Simulation summary

According to RPBE//rev-vdW-DF2, *SiClF → *SiCl + *F on the Si/Ti-terminated Ti5Si3(0001) facet (remark: the program warned about an electronic state; the barrier may be too low, as DFT didn't follow the whole path) has an activation barrier from the adsorbed reactant of 0.34 eV. According to r2SCAN+rVV10, anatase TiO2:Ba,Ta (1 Ba and 2 Ta at Ti sites, 16-formula-unit cell) (relaxed to zero stress, lowest-energy configuration sampled, SG P1, axes as in ideal anatase, a ≤ b) (remark: not checked against measurements; includes local shifts around the defects) has a mean polar displacement of Ti along a of 0.018 Å, a mean polar displacement of Ti along b of 0.018 Å and a mean polar displacement of Ti along c of 0.005 Å.